Relaxed structures from a DFT study of C on Si's site at the C core of the basal 90° Shockley partial in SiC (P63mc)

They can include metastable forms and reference structures, such as a clean host or a free molecule. Learned potentials proposed many of the starting structures, and made any amorphous part.

The defect in the dipole's cell (C449Si447), relaxed in r2SCAN:
896
Lattice="19.5527 -20.1928 -1.5565 17.7566 20.1928 1.5522 0 0 12.3107" pbc="T T T"
C 10.739 -3.001 -0.188
C 8.902 -5.491 -0.067
Si 10.659 -4.858 -0.055
C 17.581 -17.964 -0.013
Si 19.372 -17.342 -0.009
C 19.455 -15.448 -0.01
Si 15.939 -14.793 -0.011
Si 21.243 -14.823 -0.011
C 15.969 -12.903 -0.011
C 21.282 -12.92 -0.013
Si 14.205 -12.272 -0.011
Si 19.511 -12.286 -0.012
Si 24.853 -12.311 -0.021
C 14.203 -10.399 -0.012
C 19.518 -10.394 -0.011
C 24.864 -10.399 -0.015
Si 12.428 -9.788 -0.012
Si 17.74 -9.762 -0.011
Si 23.082 -9.755 -0.012
Si 28.433 -9.763 -0.017
C 12.408 -7.915 -0.018
C 17.716 -7.87 -0.01
C 23.073 -7.844 -0.01
C 28.442 -7.833 -0.009
Si 8.889 -7.344 -0.036
Si 14.162 -7.27 -0.017
Si 19.485 -7.239 -0.01
Si 24.856 -7.198 -0.009
Si 30.235 -7.207 -0.017
C 14.113 -5.387 -0.019
C 19.43 -5.349 -0.008
C 24.827 -5.286 -0.003
C 30.261 -5.289 -0.021
Si 5.414 -4.811 -0.02
Si 15.859 -4.744 -0.012
Si 21.195 -4.705 -0.009
Si 32.083 -4.69 -0.011
Si 26.617 -4.618 0.031
C 5.5 -2.926 -0.017
C 15.731 -2.855 -0.018
C 21.078 -2.81 -0.012
C 32.166 -2.784 -0.016
Si 3.799 -2.238 0.013
Si 13.933 -2.247 -0.014
Si 19.256 -2.197 -0.007
Si 24.638 -2.116 0.012
Si 30.376 -2.108 -0.029
C 13.79 -0.366 0.027
C 19.052 -0.311 -0.003
C 36.016 -0.303 -0.005
C 26.562 -2.684 0.091
C 4.064 -0.345 0.071
Si 5.942 0.244 0.122
Si 11.992 0.169 0.05
Si 27.169 0.538 0.371
Si 9.421 0.182 1.184
C 8.114 -3.026 1.344
Si 25.077 0.535 1.404
C 8.968 2.078 1.401
C 20.234 -17.98 1.533
C 22.12 -15.466 1.529
C 16.806 -15.431 1.527
Si 23.92 -14.852 1.521
Si 18.584 -14.807 1.527
C 13.325 -12.88 1.528
C 18.621 -12.91 1.527
C 23.953 -12.939 1.52
Si 16.855 -12.278 1.527
Si 22.178 -12.295 1.525
C 11.548 -10.408 1.527
C 16.856 -10.394 1.527
C 22.189 -10.394 1.527
C 27.539 -10.411 1.522
Si 9.772 -9.804 1.523
Si 15.08 -9.77 1.526
Si 20.406 -9.76 1.528
Si 25.76 -9.755 1.524
C 9.764 -7.938 1.511
C 15.056 -7.884 1.522
C 20.387 -7.86 1.529
C 25.761 -7.832 1.529
Si 11.524 -7.311 1.52
Si 16.818 -7.252 1.527
Si 22.164 -7.225 1.529
Si 27.548 -7.189 1.534
C 6.266 -5.452 1.515
C 11.5 -5.442 1.515
C 16.762 -5.366 1.528
C 22.114 -5.33 1.531
C 27.556 -5.268 1.547
Si 8.042 -4.875 1.454
Si 13.237 -4.778 1.528
Si 18.517 -4.724 1.529
Si 23.888 -4.676 1.533
Si 29.385 -4.656 1.533
C 2.897 -2.871 1.543
C 13.165 -2.892 1.544
C 18.394 -2.831 1.528
C 23.77 -2.781 1.535
C 29.455 -2.759 1.533
Si 6.4 -2.359 1.517
Si 11.402 -2.313 1.481
Si 16.585 -2.216 1.531
Si 21.932 -2.174 1.532
Si 33.121 -2.174 1.528
C 21.69 -0.292 1.53
C 33.364 -0.28 1.501
Si 19.891 0.328 1.539
Si 35.165 0.336 1.525
Si 29.927 0.395 1.524
C 14.379 2.174 1.546
C 19.723 2.221 1.541
Si 10.752 2.735 1.503
Si 5.184 2.796 1.543
Si 16.151 2.82 1.543
Si 21.468 2.865 1.54
Si 31.858 2.895 1.544
C 10.689 4.644 1.524
C 5.249 4.696 1.534
C 16.066 4.71 1.541
C 21.395 4.75 1.545
C 31.921 4.781 1.543
Si 7.057 5.305 1.506
Si 12.468 5.307 1.536
Si 17.836 5.354 1.542
Si 28.425 5.459 1.549
C 7.077 7.227 1.525
C 12.443 7.22 1.539
C 17.797 7.25 1.542
C 23.118 7.284 1.547
C 28.425 7.324 1.543
Si 10.655 7.85 1.536
Si 16.012 7.867 1.542
Si 21.342 7.888 1.544
Si 26.65 7.917 1.549
C 10.658 9.769 1.54
C 16.007 9.763 1.543
C 21.33 9.766 1.543
C 26.644 9.778 1.539
Si 14.229 10.4 1.543
Si 19.559 10.396 1.543
Si 24.869 10.387 1.54
C 14.253 12.307 1.546
C 19.574 12.287 1.545
C 24.871 12.256 1.535
Si 16.042 12.929 1.546
Si 21.35 12.9 1.542
C 16.099 14.823 1.549
C 21.394 14.781 1.544
Si 17.896 15.45 1.55
Si 27.66 -2.093 1.608
C 11.162 -0.433 1.589
C 1.351 -0.317 1.551
C 16.387 -0.331 1.556
Si 3.159 0.302 1.567
Si 14.568 0.283 1.582
C 3.356 2.194 1.551
C 30.083 2.289 1.559
C 24.91 2.386 1.552
Si 26.662 2.992 1.602
C 26.664 4.848 1.574
Si 23.146 5.405 1.551
C 18.011 17.346 1.556
Si 16.261 17.994 1.553
C 28.156 -0.239 1.737
C 6.757 -0.524 1.757
C 8.289 -0.529 2.467
Si 8.821 -2.357 2.903
Si 8.882 -7.338 3.046
C 8.88 -5.479 3.02
Si 10.617 -4.829 3.045
C 10.582 -2.937 3.032
Si 24.678 -2.12 3.044
C 24.407 -0.237 3.001
C 30.821 -0.249 3.015
Si 22.551 0.36 3.049
Si 7.944 2.711 2.966
C 7.956 4.636 3.022
C 17.576 -17.964 3.066
Si 19.368 -17.341 3.069
C 19.452 -15.447 3.067
Si 15.949 -14.779 3.067
Si 21.241 -14.822 3.066
C 15.975 -12.894 3.067
C 21.281 -12.919 3.064
Si 14.207 -12.272 3.068
Si 19.509 -12.286 3.066
Si 24.855 -12.313 3.057
C 14.204 -10.398 3.066
C 19.517 -10.394 3.067
C 24.866 -10.4 3.063
Si 12.428 -9.787 3.063
Si 17.738 -9.763 3.067
Si 23.083 -9.756 3.065
Si 28.432 -9.762 3.063
C 12.412 -7.916 3.057
C 17.713 -7.87 3.067
C 23.074 -7.844 3.068
C 28.442 -7.832 3.073
Si 14.168 -7.278 3.062
Si 19.483 -7.239 3.068
Si 24.857 -7.199 3.068
Si 30.235 -7.207 3.075
C 14.126 -5.402 3.063
C 19.427 -5.35 3.069
C 24.829 -5.289 3.069
C 30.263 -5.29 3.084
Si 5.419 -4.817 3.065
Si 15.867 -4.743 3.07
Si 21.192 -4.707 3.069
Si 32.09 -4.698 3.074
Si 26.62 -4.621 3.075
C 5.518 -2.939 3.068
C 15.762 -2.851 3.077
C 21.07 -2.815 3.069
C 32.185 -2.802 3.079
C 26.569 -2.688 3.079
Si 3.801 -2.249 3.079
Si 13.973 -2.245 3.086
Si 19.251 -2.199 3.071
Si 30.414 -2.112 3.07
C 3.981 -0.351 3.109
C 13.698 -0.366 3.139
C 19.042 -0.315 3.071
C 36.006 -0.302 3.076
Si 5.774 0.237 3.144
Si 0.509 0.321 3.094
Si 17.243 0.309 3.084
Si 32.565 0.361 3.052
C 6.071 2.128 3.065
C 11.661 2.112 3.08
C 17.067 2.203 3.08
C 22.353 2.247 3.081
C 32.711 2.256 3.077
C 27.527 2.378 3.149
Si 2.49 2.83 3.093
Si 13.451 2.779 3.086
Si 18.823 2.843 3.078
Si 24.07 2.93 3.101
Si 34.486 2.872 3.077
Si 29.277 3 3.093
C 13.376 4.677 3.079
C 18.739 4.73 3.08
C 24.03 4.801 3.101
C 29.3 4.852 3.083
Si 9.761 5.27 3.06
Si 15.156 5.333 3.081
Si 20.499 5.374 3.082
Si 25.782 5.446 3.107
Si 31.07 5.438 3.082
C 9.759 7.201 3.072
C 15.121 7.236 3.081
C 20.463 7.263 3.082
C 25.769 7.312 3.091
Si 7.979 7.86 3.067
Si 13.332 7.857 3.08
Si 18.683 7.878 3.081
Si 23.994 7.905 3.086
Si 29.309 7.921 3.083
C 13.332 9.764 3.082
C 18.673 9.765 3.082
C 23.984 9.772 3.08
Si 11.553 10.417 3.08
Si 16.899 10.398 3.082
Si 22.213 10.392 3.081
C 11.569 12.341 3.084
C 16.921 12.297 3.084
C 22.221 12.273 3.08
Si 13.368 12.95 3.084
Si 18.702 12.918 3.084
Si 23.995 12.871 3.073
C 18.758 14.808 3.087
C 13.414 14.851 3.085
Si 20.545 15.428 3.085
Si 15.225 15.467 3.088
C 15.333 17.366 3.089
Si 18.919 17.979 3.096
Si 11.822 0.212 3.183
Si 27.876 0.565 3.444
Si 8.348 0.212 4.291
C 8.074 -3.006 4.5
Si 29.971 0.541 4.473
C 8.799 2.079 4.499
C 20.233 -17.978 4.607
Si 22.04 -17.36 4.61
C 22.12 -15.464 4.603
C 16.804 -15.433 4.606
Si 18.583 -14.808 4.607
Si 23.92 -14.85 4.595
C 13.322 -12.886 4.607
C 18.621 -12.911 4.606
C 23.953 -12.938 4.596
Si 16.855 -12.278 4.607
Si 22.177 -12.294 4.602
C 11.549 -10.405 4.604
C 16.856 -10.394 4.607
C 22.189 -10.393 4.604
C 27.538 -10.412 4.599
Si 9.772 -9.805 4.599
Si 15.081 -9.77 4.605
Si 20.406 -9.759 4.605
Si 25.76 -9.755 4.602
C 9.764 -7.942 4.585
C 15.056 -7.886 4.605
C 20.388 -7.857 4.607
C 25.759 -7.83 4.607
Si 11.524 -7.316 4.591
Si 16.818 -7.252 4.607
Si 22.166 -7.222 4.607
Si 27.543 -7.179 4.612
C 6.263 -5.461 4.598
C 11.503 -5.451 4.584
C 16.764 -5.368 4.61
C 22.119 -5.324 4.608
C 27.533 -5.244 4.625
Si 8.027 -4.867 4.559
Si 13.244 -4.795 4.604
Si 18.519 -4.724 4.61
Si 23.899 -4.668 4.607
Si 29.339 -4.605 4.609
C 2.908 -2.865 4.623
C 13.181 -2.917 4.614
C 18.403 -2.832 4.613
C 23.803 -2.766 4.599
C 29.338 -2.631 4.605
Si 11.417 -2.367 4.63
Si 6.392 -2.299 4.61
Si 16.604 -2.216 4.617
Si 21.94 -2.173 4.603
Si 33.131 -2.174 4.609
C 1.367 -0.317 4.641
C 16.403 -0.331 4.623
C 21.689 -0.293 4.58
C 33.364 -0.282 4.607
Si 14.594 0.287 4.639
Si 19.888 0.327 4.601
Si 35.163 0.337 4.618
Si 25.117 0.387 4.6
C 3.371 2.187 4.634
C 14.396 2.179 4.621
C 19.718 2.219 4.616
C 24.957 2.285 4.633
C 30.141 2.391 4.622
Si 10.684 2.679 4.595
Si 5.205 2.78 4.627
Si 16.16 2.823 4.619
Si 21.46 2.865 4.617
Si 31.892 2.938 4.618
C 10.656 4.614 4.607
C 5.257 4.686 4.614
C 16.071 4.713 4.619
C 21.392 4.751 4.621
C 26.662 4.834 4.649
C 31.94 4.811 4.619
Si 7.065 5.291 4.585
Si 12.452 5.292 4.614
Si 17.839 5.356 4.619
Si 23.14 5.417 4.627
Si 28.425 5.449 4.632
C 7.08 7.219 4.602
C 12.436 7.212 4.617
C 17.799 7.251 4.62
C 23.114 7.292 4.624
C 28.426 7.318 4.624
Si 10.652 7.85 4.613
Si 16.014 7.869 4.619
Si 21.339 7.891 4.622
Si 26.651 7.916 4.627
C 10.657 9.77 4.617
C 16.008 9.764 4.62
C 21.328 9.768 4.62
C 26.644 9.777 4.616
Si 14.23 10.403 4.62
Si 19.558 10.397 4.621
Si 24.869 10.386 4.618
C 14.253 12.31 4.623
C 19.574 12.287 4.622
C 24.868 12.256 4.612
Si 16.043 12.93 4.623
Si 21.35 12.899 4.62
C 16.1 14.825 4.626
C 21.396 14.78 4.622
Si 17.897 15.451 4.627
C 18.012 17.35 4.634
Si 16.259 17.995 4.631
Si 27.378 -2.064 4.674
C 6.603 -0.403 4.686
Si 3.188 0.296 4.667
Si 26.668 2.974 4.676
C 11.026 -0.539 4.833
C 26.893 -0.232 4.799
C 9.488 -0.555 5.514
Si 8.986 -2.384 5.981
C 17.581 -17.964 6.142
Si 19.372 -17.342 6.146
C 19.455 -15.448 6.145
Si 15.938 -14.793 6.144
Si 21.243 -14.823 6.143
C 15.969 -12.902 6.144
C 21.282 -12.92 6.142
Si 14.204 -12.27 6.145
Si 19.511 -12.286 6.143
Si 24.853 -12.311 6.135
C 14.202 -10.396 6.144
C 19.518 -10.393 6.144
C 24.864 -10.399 6.14
Si 12.426 -9.783 6.143
Si 17.739 -9.762 6.145
Si 23.082 -9.755 6.143
Si 28.433 -9.763 6.139
C 12.406 -7.907 6.14
C 17.714 -7.869 6.147
C 23.073 -7.844 6.146
C 28.442 -7.833 6.146
Si 8.883 -7.35 6.122
Si 14.166 -7.277 6.146
Si 19.484 -7.238 6.147
Si 24.856 -7.198 6.146
Si 30.235 -7.207 6.138
C 8.892 -5.502 6.096
C 14.123 -5.401 6.149
C 19.428 -5.348 6.149
C 30.261 -5.289 6.134
Si 10.644 -4.882 6.145
Si 5.419 -4.811 6.137
Si 21.194 -4.705 6.147
Si 32.083 -4.69 6.144
C 5.515 -2.925 6.146
C 21.076 -2.81 6.146
C 32.166 -2.784 6.139
Si 30.376 -2.108 6.127
C 24.231 -0.261 6.103
C 36.017 -0.303 6.15
C 30.644 -0.216 6.079
Si 22.487 0.351 6.129
Si 32.499 0.371 6.125
C 11.689 2.115 6.14
Si 7.955 2.72 6.088
C 7.959 4.642 6.123
Si 9.761 5.276 6.143
Si 7.978 7.86 6.145
C 24.826 -5.286 6.152
Si 15.867 -4.745 6.151
Si 26.617 -4.618 6.186
C 10.661 -3.052 6.176
C 15.766 -2.855 6.158
C 26.561 -2.684 6.247
Si 13.983 -2.251 6.16
Si 3.808 -2.239 6.17
Si 19.253 -2.198 6.154
Si 24.637 -2.116 6.167
C 13.785 -0.366 6.181
C 4.065 -0.346 6.228
C 19.052 -0.313 6.153
Si 11.993 0.222 6.224
Si 0.505 0.322 6.168
Si 17.238 0.309 6.166
C 6.103 2.139 6.183
C 17.065 2.202 6.162
C 22.344 2.246 6.151
C 32.699 2.257 6.155
C 27.514 2.355 6.227
Si 13.464 2.791 6.152
Si 18.823 2.84 6.158
Si 24.064 2.934 6.155
Si 29.268 2.948 6.176
Si 34.482 2.869 6.158
C 13.381 4.685 6.154
C 18.74 4.728 6.159
C 24.027 4.804 6.159
C 29.293 4.821 6.169
Si 15.159 5.336 6.155
Si 20.5 5.373 6.16
Si 25.782 5.444 6.181
Si 31.063 5.428 6.16
C 9.759 7.205 6.151
C 15.123 7.238 6.157
C 20.463 7.262 6.161
C 25.769 7.311 6.168
Si 13.334 7.856 6.155
Si 18.683 7.878 6.16
Si 23.994 7.904 6.163
Si 29.31 7.924 6.16
C 13.334 9.763 6.157
C 18.673 9.765 6.16
C 23.984 9.771 6.158
Si 11.555 10.412 6.158
Si 16.899 10.398 6.16
Si 22.212 10.391 6.159
C 11.575 12.33 6.162
C 16.921 12.297 6.162
C 22.22 12.271 6.158
Si 13.37 12.947 6.164
Si 18.703 12.919 6.162
Si 23.994 12.867 6.154
C 13.42 14.847 6.167
C 18.76 14.81 6.165
Si 20.548 15.431 6.164
Si 15.228 15.466 6.166
C 15.339 17.364 6.17
Si 18.925 17.979 6.176
Si 5.942 0.242 6.278
Si 27.169 0.538 6.526
Si 9.412 0.202 7.358
C 8.117 -3.021 7.549
Si 8.043 -4.873 7.622
Si 25.077 0.535 7.559
C 8.967 2.091 7.566
C 20.234 -17.98 7.688
C 22.12 -15.466 7.684
C 16.806 -15.431 7.682
Si 23.92 -14.851 7.676
Si 18.584 -14.807 7.682
C 13.325 -12.88 7.684
C 18.622 -12.91 7.682
C 23.953 -12.939 7.676
Si 16.855 -12.278 7.682
Si 22.177 -12.295 7.68
C 11.548 -10.408 7.682
C 16.856 -10.394 7.683
C 22.189 -10.393 7.682
C 27.539 -10.41 7.677
Si 9.772 -9.804 7.68
Si 15.08 -9.77 7.685
Si 20.406 -9.76 7.683
Si 25.759 -9.755 7.68
C 9.764 -7.939 7.669
C 15.056 -7.884 7.686
C 20.387 -7.86 7.685
C 25.761 -7.832 7.684
Si 11.525 -7.313 7.688
Si 16.818 -7.251 7.687
Si 22.164 -7.225 7.685
Si 27.548 -7.189 7.689
C 6.267 -5.451 7.674
C 11.502 -5.446 7.699
C 16.761 -5.366 7.692
C 22.114 -5.33 7.687
C 27.556 -5.268 7.702
Si 13.236 -4.778 7.688
Si 18.516 -4.724 7.69
Si 23.888 -4.676 7.689
Si 29.385 -4.656 7.688
C 2.898 -2.87 7.697
C 13.165 -2.891 7.697
C 18.393 -2.831 7.697
C 23.77 -2.781 7.691
C 29.455 -2.759 7.688
Si 6.401 -2.358 7.696
Si 11.403 -2.307 7.738
Si 16.583 -2.216 7.708
Si 21.932 -2.174 7.689
Si 33.121 -2.174 7.682
C 11.159 -0.426 7.744
C 1.352 -0.317 7.707
C 16.388 -0.331 7.715
C 21.69 -0.292 7.686
C 33.364 -0.28 7.656
Si 3.161 0.302 7.724
Si 14.571 0.284 7.736
Si 19.891 0.328 7.695
Si 35.165 0.337 7.68
Si 29.927 0.395 7.679
C 3.356 2.194 7.706
C 14.38 2.175 7.704
C 19.723 2.221 7.696
C 30.083 2.289 7.714
C 24.91 2.387 7.707
Si 10.753 2.743 7.673
Si 5.184 2.795 7.698
Si 16.151 2.821 7.7
Si 21.468 2.865 7.695
Si 31.858 2.895 7.699
C 10.689 4.649 7.687
C 5.25 4.696 7.689
C 16.066 4.711 7.696
C 21.395 4.75 7.7
C 26.664 4.848 7.729
C 31.921 4.782 7.699
Si 7.057 5.305 7.662
Si 12.469 5.31 7.693
Si 17.837 5.355 7.697
Si 23.146 5.405 7.706
Si 28.426 5.46 7.704
C 7.077 7.228 7.681
C 12.443 7.222 7.695
C 17.798 7.25 7.698
C 23.118 7.284 7.703
C 28.426 7.324 7.698
Si 10.655 7.85 7.692
Si 16.012 7.868 7.698
Si 21.342 7.888 7.7
Si 26.651 7.918 7.704
C 10.658 9.77 7.696
C 16.007 9.763 7.699
C 21.33 9.766 7.698
C 26.644 9.779 7.695
Si 14.23 10.4 7.698
Si 19.559 10.397 7.699
Si 24.868 10.385 7.696
C 14.253 12.307 7.702
C 19.575 12.288 7.7
C 24.867 12.252 7.691
Si 16.043 12.929 7.702
Si 21.351 12.9 7.698
C 16.1 14.824 7.704
C 21.397 14.782 7.7
Si 17.897 15.45 7.705
C 18.013 17.346 7.71
Si 16.263 17.994 7.707
Si 27.66 -2.093 7.763
Si 26.662 2.992 7.758
C 6.76 -0.522 7.918
C 28.156 -0.239 7.893
C 8.289 -0.522 8.632
Si 8.852 -2.341 9.108
Si 7.941 2.714 9.126
C 17.576 -17.964 9.221
Si 19.368 -17.341 9.224
C 19.452 -15.447 9.222
Si 15.949 -14.78 9.222
Si 21.241 -14.822 9.221
C 15.976 -12.895 9.223
C 21.281 -12.92 9.219
Si 14.207 -12.275 9.224
Si 19.509 -12.286 9.221
Si 24.854 -12.312 9.212
C 14.205 -10.402 9.223
C 19.517 -10.394 9.222
C 24.866 -10.4 9.218
Si 12.431 -9.793 9.219
Si 17.739 -9.764 9.223
Si 23.083 -9.756 9.221
Si 28.432 -9.762 9.219
C 12.415 -7.926 9.215
C 17.715 -7.871 9.224
C 23.074 -7.845 9.223
C 28.442 -7.832 9.229
Si 8.888 -7.332 9.203
Si 14.164 -7.271 9.225
Si 19.484 -7.24 9.224
Si 24.857 -7.199 9.223
Si 30.235 -7.207 9.23
C 8.89 -5.468 9.182
C 14.115 -5.387 9.231
C 19.428 -5.35 9.227
C 24.829 -5.289 9.224
C 30.263 -5.29 9.239
Si 5.414 -4.816 9.222
Si 10.63 -4.801 9.24
Si 15.858 -4.741 9.233
Si 21.193 -4.707 9.226
Si 32.09 -4.698 9.23
Si 26.62 -4.621 9.231
C 5.504 -2.938 9.23
C 21.072 -2.815 9.226
C 32.185 -2.802 9.234
C 26.57 -2.688 9.234
Si 3.793 -2.247 9.236
Si 19.253 -2.198 9.231
Si 24.679 -2.119 9.2
Si 30.414 -2.112 9.225
C 19.043 -0.314 9.228
C 36.005 -0.302 9.231
C 24.408 -0.237 9.156
C 30.821 -0.249 9.17
Si 0.509 0.321 9.249
Si 17.245 0.312 9.241
Si 22.552 0.36 9.204
Si 32.565 0.361 9.207
C 6.07 2.13 9.222
C 17.069 2.204 9.236
C 22.353 2.247 9.236
C 32.711 2.256 9.232
Si 2.489 2.83 9.248
Si 13.448 2.768 9.246
Si 18.824 2.844 9.233
Si 34.486 2.872 9.232
Si 29.277 3 9.248
C 7.955 4.638 9.18
C 13.373 4.67 9.234
C 18.74 4.73 9.235
C 29.3 4.852 9.238
Si 9.759 5.273 9.218
Si 15.154 5.33 9.236
Si 20.5 5.374 9.238
Si 31.07 5.438 9.237
C 9.758 7.204 9.229
C 15.12 7.234 9.236
C 20.463 7.263 9.238
C 25.769 7.312 9.246
Si 7.978 7.861 9.223
Si 13.332 7.857 9.236
Si 18.683 7.878 9.237
Si 23.994 7.905 9.242
Si 29.309 7.921 9.238
C 13.332 9.764 9.238
C 18.673 9.765 9.237
C 23.984 9.772 9.236
Si 11.553 10.417 9.236
Si 16.899 10.398 9.238
Si 22.213 10.392 9.237
C 11.569 12.342 9.24
C 16.921 12.297 9.24
C 22.221 12.273 9.237
Si 13.368 12.95 9.239
Si 18.702 12.918 9.24
Si 23.995 12.872 9.23
C 18.758 14.808 9.242
C 13.414 14.851 9.24
Si 20.545 15.428 9.241
Si 15.225 15.467 9.242
C 15.333 17.366 9.244
C 15.724 -2.851 9.255
Si 13.918 -2.238 9.262
C 13.705 -0.362 9.29
C 3.983 -0.349 9.267
Si 5.779 0.24 9.305
Si 11.835 0.165 9.348
C 11.656 2.085 9.251
C 27.527 2.378 9.304
Si 24.07 2.93 9.256
C 24.03 4.802 9.256
Si 25.782 5.446 9.263
Si 18.919 17.979 9.25
C 10.661 -2.876 9.391
Si 27.876 0.565 9.599
Si 8.365 0.205 10.445
Si 29.971 0.54 10.628
C 9.765 -7.946 10.74
Si 11.526 -7.331 10.745
C 11.504 -5.481 10.736
Si 8.02 -4.867 10.711
C 8.051 -3.012 10.652
C 21.69 -0.292 10.735
C 8.796 2.075 10.657
Si 10.678 2.673 10.749
Si 7.064 5.292 10.741
C 20.232 -17.978 10.762
Si 22.039 -17.359 10.766
C 22.119 -15.464 10.758
C 16.804 -15.433 10.761
Si 18.583 -14.808 10.762
Si 23.919 -14.85 10.751
C 13.322 -12.888 10.763
C 18.621 -12.911 10.761
C 23.953 -12.938 10.751
Si 16.855 -12.278 10.762
Si 22.177 -12.295 10.757
C 11.549 -10.408 10.759
C 16.856 -10.394 10.762
C 22.189 -10.394 10.759
C 27.538 -10.412 10.754
Si 9.772 -9.808 10.755
Si 15.081 -9.77 10.761
Si 20.407 -9.76 10.761
Si 25.76 -9.755 10.758
C 15.056 -7.885 10.76
C 20.389 -7.858 10.762
C 25.76 -7.83 10.763
Si 16.819 -7.253 10.762
Si 22.167 -7.222 10.762
Si 27.544 -7.179 10.768
C 6.259 -5.462 10.754
C 16.763 -5.369 10.765
C 22.121 -5.324 10.764
C 27.534 -5.244 10.781
Si 13.2 -4.76 10.76
Si 18.517 -4.724 10.765
Si 23.9 -4.669 10.762
Si 29.339 -4.605 10.764
C 2.899 -2.865 10.778
C 12.963 -2.844 10.774
C 18.397 -2.832 10.768
C 23.805 -2.766 10.754
C 29.338 -2.631 10.761
C 11.4 -2.372 10.809
Si 6.381 -2.297 10.766
Si 16.594 -2.214 10.773
Si 21.944 -2.172 10.758
Si 33.131 -2.174 10.765
Si 27.378 -2.064 10.829
C 6.613 -0.402 10.847
C 1.366 -0.317 10.797
C 16.404 -0.329 10.778
C 33.364 -0.282 10.762
Si 3.186 0.298 10.822
Si 14.597 0.285 10.793
Si 19.889 0.329 10.757
Si 35.163 0.337 10.773
Si 25.117 0.387 10.755
C 3.369 2.189 10.79
C 14.4 2.175 10.775
C 19.719 2.221 10.771
C 24.957 2.285 10.788
C 30.141 2.391 10.777
Si 5.203 2.782 10.782
Si 16.161 2.823 10.775
Si 21.461 2.866 10.772
Si 31.892 2.937 10.773
Si 26.668 2.973 10.831
C 10.654 4.61 10.763
C 5.256 4.687 10.77
C 16.07 4.711 10.774
C 21.392 4.751 10.776
C 26.662 4.834 10.805
C 31.94 4.81 10.774
Si 12.45 5.287 10.769
Si 17.839 5.356 10.775
Si 23.14 5.417 10.783
Si 28.425 5.449 10.787
C 7.08 7.22 10.758
C 12.435 7.209 10.772
C 17.799 7.251 10.775
C 23.115 7.292 10.78
C 28.425 7.317 10.779
Si 10.652 7.85 10.768
Si 16.012 7.867 10.775
Si 21.339 7.891 10.777
Si 26.651 7.915 10.782
C 10.657 9.77 10.773
C 16.007 9.763 10.776
C 21.328 9.768 10.775
C 26.644 9.775 10.772
Si 14.23 10.402 10.775
Si 19.558 10.397 10.776
Si 24.87 10.388 10.773
C 14.253 12.31 10.778
C 19.574 12.287 10.778
C 24.872 12.26 10.768
Si 16.042 12.93 10.778
Si 21.349 12.899 10.776
C 16.099 14.825 10.781
C 21.393 14.78 10.778
Si 17.896 15.451 10.782
C 18.01 17.35 10.788
Si 16.258 17.995 10.785
C 11.081 -0.749 10.98
C 26.893 -0.232 10.954
C 9.537 -0.601 11.623
Si 9.01 -2.394 12.085
C 30.644 -0.216 12.235
Si 7.953 2.718 12.242
C 24.232 -0.261 12.259
Si 0.504 0.323 12.323
Si 17.239 0.312 12.32
Si 22.487 0.351 12.285
Si 32.499 0.371 12.28
C 6.1 2.14 12.338
C 11.68 2.075 12.273
C 17.067 2.204 12.317
C 22.344 2.246 12.307
C 32.699 2.257 12.311
Si 13.459 2.775 12.301
Si 18.824 2.841 12.314
Si 24.064 2.934 12.31
Si 29.268 2.948 12.331
Si 34.482 2.868 12.314
C 7.958 4.641 12.279
C 13.376 4.673 12.308
C 18.74 4.729 12.314
C 24.027 4.803 12.314
C 29.293 4.821 12.324
Si 9.759 5.275 12.297
Si 15.156 5.331 12.311
Si 20.5 5.373 12.316
Si 25.782 5.444 12.337
Si 31.063 5.426 12.315
C 9.759 7.205 12.306
C 15.121 7.234 12.312
C 20.463 7.262 12.316
C 25.769 7.311 12.323
Si 7.978 7.86 12.3
Si 13.333 7.855 12.31
Si 18.683 7.878 12.315
Si 23.994 7.905 12.319
Si 29.31 7.922 12.315
C 13.333 9.762 12.312
C 18.673 9.765 12.315
C 23.985 9.773 12.313
Si 11.555 10.412 12.313
Si 16.899 10.398 12.315
Si 22.212 10.391 12.314
C 11.575 12.33 12.318
C 16.92 12.297 12.317
C 22.219 12.27 12.314
Si 13.37 12.947 12.319
Si 18.702 12.919 12.317
Si 23.993 12.867 12.309
C 13.42 14.847 12.323
C 18.758 14.809 12.32
Si 20.544 15.431 12.319
Si 15.228 15.466 12.321
C 15.339 17.364 12.325
Si 18.92 17.98 12.331
C 27.514 2.354 12.383
